First-principles data

Compound & Space group & Theory & Remark & Mixing enthalpy with respect to I4/mmm PtZn₈ and I4/mmm PtAg₈ [meV per atom] \\
\hline
Pt-Zn-Ag compound PtZn₄Ag₄ & Cm & r2SCAN+D3(BJ)+SOC & doubtful: it includes the strain energy of another functional's geometry & -28.98 \\